With r2SCAN+rVV10, we obtain for the (110) face of ZnAgHf in I4mm (film 10.8 angstroms in thickness) a density of states within about 0.2 eV of the Fermi energy of 0.595 states/eV per atom.

Calculations on the (110) face of SnCuSb2 in I-42d (film 6.5 angstroms in thickness) with LDA yield an E_vac − EF of 4.97 eV.